Computed values

Within HSE06, the tantalum–vacancy pair moving on the zirconium sublattice in monoclinic O2Zr (No. 14) (q=-3) is found to have a migration barrier Em in the [0 0 1] direction of 3.32 eV and a max. ETS over solute jumps of 2.30 eV.